CaHgBr2(11-20) slab (No. 166), 10.4 Å thick film
functional: DFT (LDA)
ionization energy: 4.8 eV

diamond cubic silicon(311) slab (No. 227), 16.4 Å slab, dangling bonds saturated with H
functional: DFT (PBEsol)
ionization energy: 4.7 eV